Relaxed structures from a DFT study of Ge on Ga's site at the As core of the 30° Shockley partial in GaAs (F-43m)

They can include metastable forms and reference structures, such as a clean host or a free molecule. Learned potentials proposed many of the starting structures, and made any amorphous part.

The defect in the dipole's cell (As288Ga287Ge, charge -1), relaxed in r2SCAN:
576
Lattice="21.4436 -19.6645 0.9696 20.3312 19.6645 -0.8532 0 0 16.0337" pbc="T T T"
As 12.501 9.407 -0.361
Ga 28.732 10.24 -0.293
As 17.198 6.132 -0.186
As 24.158 6.128 -0.154
Ga 19.518 6.943 -0.153
Ga 26.463 6.946 -0.208
As 19.498 9.399 -0.165
As 26.435 9.4 -0.213
Ga 14.834 10.216 -0.234
Ga 21.815 10.216 -0.159
As 14.861 12.677 -0.206
Ga 24.137 13.497 -0.157
Ga 17.253 3.677 -0.12
Ga 24.221 3.675 -0.101
As 21.824 12.672 -0.123
Ga 17.193 13.489 -0.132
As 24.183 15.95 -0.071
Ga 15.116 0.405 0.031
Ga 22.03 0.402 0.043
As 17.256 15.944 -0.044
Ga 19.588 16.779 -0.016
As 12.838 -0.42 0.11
Ga 26.864 -2.858 0.234
Ga 12.959 -2.858 0.273
Ga 10.702 -6.194 0.45
As 10.67 -3.747 0.424
As 31.646 -3.586 0.393
Ga 31.628 -6.068 0.494
As 8.396 -6.987 0.583
Ga 6.152 -2.846 0.696
Ga 34.002 -2.807 0.861
As 6.267 -0.396 0.895
Ga 3.995 0.425 0.941
As 41.208 -0.423 1.114
Ga 38.926 0.414 1.169
As 4.239 2.878 1.206
As 34.162 -0.364 1.28
Ga 6.609 3.657 1.284
As 6.651 6.126 1.38
Ga 34.492 3.748 1.504
As 34.532 6.191 1.533
Ga 8.993 6.921 1.555
Ga 11.334 10.252 1.616
As 11.403 2.776 1.696
As 32.192 2.998 1.672
As 13.685 6.116 1.72
Ga 29.914 7.004 1.667
As 29.896 9.445 1.688
As 9.439 -0.598 1.817
Ga 13.718 3.65 1.796
Ga 27.683 3.683 1.847
As 27.627 6.14 1.787
Ga 16.013 6.937 1.803
As 16.004 9.398 1.783
As 22.972 9.397 1.841
Ga 18.33 10.213 1.836
Ga 25.282 10.215 1.802
As 25.279 12.67 1.835
As 18.432 2.858 1.905
As 25.386 2.858 1.907
Ga 20.745 3.672 1.916
As 20.685 6.126 1.859
Ga 22.997 6.942 1.85
As 18.349 12.671 1.873
Ga 20.671 13.493 1.891
As 23.224 -0.419 2.044
As 30.044 -0.408 1.95
Ga 25.523 0.405 2.005
As 20.727 15.949 1.977
Ga 23.046 16.789 1.953
As 16.248 -0.41 2.08
Ga 11.635 0.336 2.113
Ga 18.553 0.407 2.051
As 18.732 -16.787 2.21
Ga 21.047 -15.958 2.179
As 21.047 -3.685 2.184
Ga 16.399 -2.858 2.2
Ga 23.359 -2.871 2.188
As 21.113 -13.502 2.253
Ga 16.504 -12.667 2.309
Ga 23.435 -12.685 2.266
As 16.509 -10.217 2.329
As 23.457 -10.228 2.29
Ga 18.818 -9.404 2.288
Ga 25.784 -9.419 2.336
As 18.796 -6.952 2.267
As 25.774 -6.961 2.306
Ga 14.158 -6.14 2.335
Ga 21.108 -6.137 2.254
As 14.102 -3.689 2.277
As 28.056 -3.68 2.282
Ga 30.376 -2.821 2.318
Ga 11.874 -9.413 2.445
Ga 28.099 -6.137 2.377
Ga 32.17 0.657 2.374
As 30.456 -10.263 2.485
As 11.853 -6.96 2.454
As 32.798 -6.934 2.535
Ge 9.544 -2.889 2.462
Ga 7.261 -6.203 2.616
As 7.26 -3.745 2.679
Ga 35.139 -6.149 2.756
As 35.194 -3.691 2.843
Ga 37.551 -2.889 2.939
As 2.868 -0.412 2.957
Ga 0.574 0.419 3.029
Ga 7.534 0.375 2.951
As 37.785 -0.436 3.153
Ga 35.504 0.366 3.247
As 7.788 2.823 3.309
As 35.62 2.855 3.458
Ga 33.381 7.002 3.55
Ga 10.159 3.582 3.617
As 10.167 6.07 3.599
As 12.5 9.404 3.649
Ga 31.087 3.852 3.686
As 31.054 6.267 3.675
Ga 12.494 6.927 3.698
Ga 28.742 10.221 3.718
As 14.926 2.848 3.841
As 28.845 2.864 3.838
As 17.192 6.124 3.823
Ga 26.468 6.951 3.797
As 19.495 9.395 3.842
As 26.436 9.402 3.796
Ga 14.831 10.22 3.774
Ga 21.813 10.213 3.849
As 14.853 12.684 3.804
As 21.92 2.854 3.929
Ga 17.248 3.669 3.89
Ga 24.222 3.672 3.905
As 24.163 6.127 3.851
Ga 19.514 6.939 3.855
As 21.824 12.67 3.885
Ga 17.186 13.491 3.88
Ga 24.139 13.492 3.86
As 24.188 15.948 3.931
As 19.759 -0.416 4.047
Ga 22.056 0.402 4.033
Ga 28.916 0.382 3.975
As 17.243 15.947 3.974
Ga 19.574 16.78 3.995
As 26.633 -0.422 4.052
Ga 15.062 0.402 4.079
As 22.194 -16.783 4.175
Ga 17.582 -15.964 4.231
Ga 24.528 -15.958 4.185
As 17.574 -3.686 4.2
As 24.537 -3.694 4.216
Ga 19.877 -2.866 4.175
Ga 26.853 -2.866 4.25
As 12.746 -0.427 4.194
As 17.646 -13.505 4.296
As 24.594 -13.501 4.272
Ga 19.957 -12.685 4.264
Ga 26.93 -12.695 4.338
As 19.973 -10.228 4.288
Ga 15.353 -9.406 4.341
Ga 22.29 -9.412 4.29
As 15.329 -6.958 4.323
As 22.273 -6.957 4.267
Ga 17.634 -6.137 4.268
Ga 24.594 -6.148 4.294
Ga 12.953 -2.864 4.281
As 13.049 -10.224 4.418
As 26.958 -10.23 4.355
As 29.303 -6.936 4.408
As 31.661 -3.584 4.398
Ga 29.292 -9.412 4.461
Ga 10.681 -6.168 4.473
Ga 31.633 -6.067 4.499
As 10.649 -3.688 4.511
As 8.391 -6.996 4.611
Ga 6.169 -2.88 4.761
Ga 34.041 -2.845 4.853
As 6.343 -0.428 4.928
Ga 32.252 0.653 4.856
Ga 4.045 0.423 4.972
As 41.166 -0.42 5.126
Ga 38.875 0.415 5.2
As 4.246 2.879 5.218
As 34.372 -0.43 5.274
Ga 6.601 3.679 5.293
As 6.649 6.14 5.384
Ga 34.513 3.754 5.478
As 34.539 6.194 5.531
As 32.229 2.978 5.635
Ga 8.993 6.925 5.565
Ga 11.333 10.254 5.625
As 11.384 2.78 5.718
As 13.68 6.109 5.733
Ga 29.908 7.007 5.708
As 29.896 9.443 5.713
Ga 13.721 3.641 5.813
Ga 27.674 3.685 5.824
As 27.622 6.141 5.796
Ga 16.01 6.933 5.811
As 16.002 9.393 5.789
As 22.966 9.389 5.849
Ga 18.329 10.208 5.843
Ga 25.275 10.201 5.814
As 30.243 -0.35 5.946
As 18.442 2.857 5.91
As 25.379 2.857 5.915
Ga 20.752 3.671 5.923
As 20.686 6.124 5.865
Ga 22.998 6.937 5.856
As 18.348 12.665 5.878
As 25.263 12.65 5.852
Ga 20.669 13.489 5.898
As 16.314 -0.422 6.049
Ga 18.601 0.407 6.034
Ga 25.487 0.403 6.04
As 20.723 15.944 5.977
Ga 23.041 16.785 5.961
As 23.199 -0.423 6.062
As 18.721 -16.785 6.222
Ga 21.04 -15.958 6.19
As 21.045 -3.687 6.193
Ga 16.413 -2.873 6.196
Ga 23.356 -2.874 6.198
As 21.109 -13.501 6.262
Ga 16.51 -12.665 6.312
Ga 23.432 -12.681 6.275
As 16.51 -10.217 6.336
As 23.457 -10.224 6.299
Ga 18.819 -9.404 6.295
Ga 25.786 -9.413 6.348
As 18.795 -6.953 6.275
As 25.781 -6.952 6.315
Ga 14.171 -6.161 6.333
Ga 21.106 -6.139 6.263
As 14.119 -3.713 6.267
As 28.078 -3.66 6.287
Ga 30.404 -2.783 6.317
Ga 11.621 0.372 6.261
Ga 11.884 -9.447 6.433
As 11.877 -7.007 6.427
Ga 28.11 -6.123 6.384
As 30.456 -10.261 6.493
As 32.794 -6.933 6.545
Ga 7.235 -6.211 6.643
Ga 9.513 -2.983 6.636
As 7.227 -3.774 6.735
Ga 35.134 -6.147 6.775
As 35.177 -3.688 6.877
As 2.848 -0.414 6.944
Ga 37.528 -2.876 6.955
Ga 0.566 0.421 7.009
Ga 7.343 0.427 7.023
As 37.7 -0.415 7.195
As 9.524 -0.606 7.291
Ga 35.407 0.448 7.329
As 7.76 2.85 7.321
As 35.6 2.907 7.478
Ga 10.156 3.592 7.646
As 10.16 6.076 7.611
Ga 33.381 6.983 7.557
Ga 31.087 3.729 7.673
As 31.074 6.18 7.674
Ga 12.492 6.928 7.709
As 12.498 9.405 7.656
Ga 28.73 10.228 7.731
As 14.954 2.85 7.848
As 28.815 2.885 7.837
As 17.2 6.132 7.831
Ga 26.463 6.939 7.809
As 26.433 9.39 7.807
Ga 14.832 10.214 7.782
As 14.858 12.675 7.809
Ga 28.999 0.441 7.91
As 21.921 2.852 7.94
Ga 17.265 3.679 7.895
Ga 24.223 3.672 7.915
As 24.157 6.125 7.862
Ga 19.52 6.942 7.863
As 19.494 9.396 7.852
Ga 21.81 10.21 7.859
As 21.812 12.664 7.896
Ga 17.189 13.487 7.883
Ga 24.122 13.484 7.872
As 26.7 -0.41 8.03
As 17.249 15.943 7.969
As 24.145 15.936 7.951
Ga 19.577 16.778 7.998
As 12.972 -0.458 8.143
As 19.75 -0.417 8.064
Ga 15.218 0.409 8.055
Ga 22.043 0.4 8.052
As 22.192 -16.782 8.182
Ga 17.58 -15.956 8.246
Ga 24.526 -15.956 8.198
As 17.574 -3.69 8.209
As 24.543 -3.686 8.223
Ga 19.875 -2.868 8.184
As 17.642 -13.498 8.307
As 24.592 -13.5 8.278
Ga 19.955 -12.681 8.275
As 19.973 -10.224 8.298
Ga 22.29 -9.408 8.299
As 15.327 -6.967 8.334
As 22.275 -6.953 8.276
Ga 17.631 -6.142 8.278
Ga 24.597 -6.142 8.302
Ga 12.995 -2.917 8.29
Ga 26.863 -2.858 8.251
Ga 26.93 -12.701 8.354
As 13.043 -10.238 8.429
As 26.957 -10.234 8.367
Ga 15.348 -9.416 8.35
As 29.299 -6.937 8.419
As 31.646 -3.584 8.41
Ga 29.29 -9.412 8.471
Ga 10.737 -6.302 8.473
Ga 31.627 -6.067 8.511
As 10.764 -3.896 8.479
As 8.4 -7.004 8.618
Ga 6.109 -2.887 8.765
Ga 34.003 -2.805 8.877
As 6.154 -0.425 8.956
Ga 3.911 0.437 9.005
As 41.189 -0.422 9.116
Ga 38.912 0.416 9.175
As 4.225 2.882 9.237
As 34.163 -0.362 9.294
Ga 6.597 3.665 9.329
As 6.645 6.131 9.405
Ga 34.491 3.751 9.523
As 34.529 6.193 9.553
Ga 8.99 6.924 9.582
Ga 11.332 10.253 9.634
As 11.435 2.799 9.709
As 32.192 2.997 9.69
As 13.695 6.127 9.737
Ga 29.912 6.996 9.686
As 29.899 9.433 9.708
As 9.591 -0.63 9.848
Ga 13.749 3.667 9.815
As 27.626 6.135 9.805
Ga 16.021 6.944 9.82
As 16.005 9.402 9.8
Ga 25.278 10.209 9.82
As 18.445 2.859 9.921
As 25.385 2.856 9.924
Ga 20.753 3.674 9.931
Ga 27.681 3.679 9.864
As 20.688 6.127 9.875
Ga 22.999 6.94 9.867
As 22.969 9.393 9.858
Ga 18.329 10.214 9.854
As 18.342 12.669 9.89
As 25.273 12.658 9.854
Ga 20.661 13.489 9.91
As 30.043 -0.407 9.969
Ga 25.522 0.403 10.024
As 20.703 15.943 9.994
Ga 23.015 16.781 9.978
As 16.331 -0.419 10.089
As 23.222 -0.419 10.063
Ga 11.789 0.38 10.096
Ga 18.61 0.41 10.064
As 18.726 -16.786 10.227
Ga 21.041 -15.955 10.198
As 21.045 -3.684 10.203
Ga 16.427 -2.871 10.213
Ga 23.358 -2.871 10.206
As 21.108 -13.499 10.27
Ga 16.502 -12.667 10.328
Ga 23.431 -12.683 10.285
As 16.506 -10.217 10.349
As 23.454 -10.226 10.308
Ga 18.816 -9.403 10.306
As 18.794 -6.951 10.286
As 25.772 -6.96 10.325
Ga 14.174 -6.165 10.349
Ga 21.106 -6.137 10.272
As 14.142 -3.716 10.295
As 28.054 -3.679 10.3
Ga 30.375 -2.82 10.336
Ga 25.782 -9.419 10.358
Ga 28.097 -6.136 10.395
Ga 9.586 -3.024 10.446
Ga 32.17 0.656 10.392
As 30.454 -10.261 10.503
Ga 11.893 -9.465 10.461
As 11.891 -7.037 10.471
As 32.797 -6.934 10.551
Ga 7.244 -6.183 10.64
As 7.263 -3.744 10.709
Ga 35.138 -6.149 10.773
As 35.193 -3.691 10.859
Ga 7.496 0.36 10.912
Ga 37.549 -2.888 10.956
As 2.78 -0.42 10.983
Ga 0.514 0.424 11.045
As 37.783 -0.435 11.168
Ga 35.503 0.367 11.264
As 7.815 2.8 11.317
As 35.617 2.857 11.477
As 10.172 6.066 11.613
Ga 33.383 6.999 11.58
Ga 10.191 3.574 11.651
Ga 31.087 3.85 11.705
As 31.055 6.265 11.695
Ga 12.497 6.931 11.715
As 12.5 9.407 11.664
Ga 28.74 10.23 11.731
As 17.201 6.131 11.839
Ga 26.468 6.951 11.815
As 26.438 9.401 11.812
Ga 14.831 10.222 11.792
As 14.851 12.685 11.822
As 14.949 2.855 11.857
As 21.92 2.855 11.948
As 28.844 2.864 11.857
Ga 17.262 3.677 11.904
Ga 24.222 3.672 11.923
As 24.163 6.127 11.869
Ga 19.519 6.943 11.872
As 19.497 9.397 11.859
Ga 21.812 10.214 11.866
As 21.819 12.668 11.901
Ga 17.184 13.491 11.899
Ga 24.13 13.493 11.872
As 24.171 15.944 11.945
Ga 28.915 0.382 11.994
As 17.239 15.946 11.994
Ga 19.568 16.779 12.018
As 12.869 -0.433 12.147
As 19.766 -0.414 12.081
As 26.63 -0.421 12.072
Ga 15.14 0.407 12.057
Ga 22.061 0.403 12.059
As 22.181 -16.781 12.195
Ga 17.578 -15.962 12.25
Ga 24.517 -15.953 12.215
As 17.576 -3.685 12.23
As 24.534 -3.692 12.235
Ga 19.878 -2.865 12.199
As 17.643 -13.503 12.315
As 24.588 -13.497 12.291
Ga 19.954 -12.682 12.284
As 19.97 -10.225 12.308
Ga 22.287 -9.41 12.309
As 22.27 -6.955 12.286
Ga 17.634 -6.136 12.292
Ga 24.592 -6.146 12.313
Ga 12.962 -2.887 12.278
Ga 26.852 -2.866 12.268
Ga 26.929 -12.701 12.369
As 26.958 -10.234 12.376
Ga 15.352 -9.405 12.365
As 15.33 -6.958 12.353
As 29.303 -6.936 12.426
As 31.662 -3.584 12.415
As 13.05 -10.229 12.458
Ga 29.291 -9.412 12.481
Ga 10.717 -6.202 12.461
Ga 31.633 -6.068 12.517
As 10.703 -3.773 12.472
As 8.405 -6.993 12.616
Ga 6.142 -2.865 12.743
Ga 34.042 -2.845 12.871
As 6.257 -0.413 12.906
Ga 32.255 0.652 12.875
Ga 3.99 0.419 12.962
As 41.148 -0.421 13.156
Ga 38.863 0.414 13.225
As 4.242 2.871 13.232
As 34.376 -0.431 13.294
Ga 6.62 3.631 13.32
As 6.656 6.109 13.402
Ga 34.512 3.755 13.501
As 34.539 6.196 13.559
Ga 8.995 6.916 13.581
Ga 11.332 10.252 13.642
As 9.439 -0.558 13.705
As 11.427 2.788 13.724
As 32.23 2.977 13.653
As 13.693 6.125 13.746
Ga 29.908 7.012 13.725
As 29.896 9.449 13.728
Ga 13.733 3.662 13.823
Ga 27.674 3.687 13.843
As 27.622 6.144 13.814
Ga 16.018 6.944 13.827
As 16.007 9.402 13.806
Ga 25.279 10.212 13.826
As 18.44 2.86 13.931
As 25.379 2.858 13.934
Ga 20.75 3.673 13.942
As 20.688 6.126 13.883
Ga 22.999 6.941 13.873
As 22.97 9.394 13.865
Ga 18.332 10.213 13.861
As 18.351 12.669 13.896
As 25.275 12.662 13.858
Ga 20.671 13.492 13.915
As 30.244 -0.35 13.963
As 20.728 15.945 13.998
Ga 23.047 16.785 13.976
As 16.297 -0.413 14.084
As 23.197 -0.421 14.09
Ga 11.614 0.34 14.118
Ga 18.588 0.409 14.065
Ga 25.485 0.404 14.062
As 18.716 -16.786 14.24
Ga 21.034 -15.956 14.21
As 21.043 -3.685 14.218
Ga 16.402 -2.864 14.223
Ga 23.354 -2.872 14.219
As 21.107 -13.5 14.281
Ga 16.509 -12.663 14.334
Ga 23.429 -12.679 14.295
As 23.456 -10.222 14.316
Ga 18.817 -9.402 14.317
As 25.782 -6.952 14.332
As 18.792 -6.95 14.3
Ga 21.104 -6.137 14.284
As 14.106 -3.694 14.298
As 28.079 -3.66 14.304
Ga 30.404 -2.784 14.334
As 16.509 -10.214 14.361
Ga 25.785 -9.413 14.366
Ga 14.163 -6.143 14.358
Ga 28.11 -6.123 14.401
As 30.456 -10.267 14.509
Ga 11.88 -9.424 14.47
As 11.866 -6.981 14.466
Ga 9.52 -2.838 14.455
As 32.794 -6.935 14.562
Ga 7.244 -6.173 14.635
As 7.259 -3.737 14.707
Ga 35.133 -6.148 14.793
As 35.178 -3.688 14.896
Ga 37.529 -2.877 14.977
As 2.842 -0.416 14.96
Ga 7.577 0.348 14.962
Ga 0.566 0.421 15.034
As 37.703 -0.417 15.224
As 7.801 2.807 15.341
Ga 35.41 0.445 15.353
As 35.601 2.903 15.497
Ga 10.168 3.583 15.644
As 10.171 6.072 15.623
Ga 33.377 6.996 15.583
Ga 31.088 3.732 15.69
As 31.074 6.185 15.692
Ga 12.495 6.931 15.722
Ga 29.001 0.442 15.926
As 14.939 2.854 15.864
As 28.816 2.887 15.854
As 26.702 -0.409 16.047
As 21.918 2.854 15.959
As 19.73 -0.414 16.096
As 22.195 -16.783 16.196
Ga 24.53 -15.957 16.209
As 17.562 -3.682 16.236
As 24.545 -3.685 16.24
Ga 19.867 -2.865 16.207
Ga 17.581 -15.958 16.265
As 17.644 -13.5 16.325
As 24.594 -13.5 16.294
Ga 19.956 -12.682 16.293
As 19.975 -10.225 16.316
Ga 22.292 -9.409 16.317
As 22.277 -6.953 16.293
Ga 17.624 -6.134 16.301
Ga 24.598 -6.141 16.318
Ga 26.936 -12.709 16.363
As 26.96 -10.24 16.379
Ga 15.344 -9.404 16.373
As 15.317 -6.953 16.359
As 29.3 -6.939 16.434
As 13.037 -10.219 16.461
Ga 29.291 -9.416 16.485
